Simulation summary

Compound  Symmetry  Method  Remark  Energy relative to the fcc structure [meV/atom]
xenon  P6₃/mmc, hexagonal  LDA  doubtful: it includes the strain energy of another functional's geometry  -2.14
krypton  Im3̄m, cubic  optB86b-vdW  -  5.93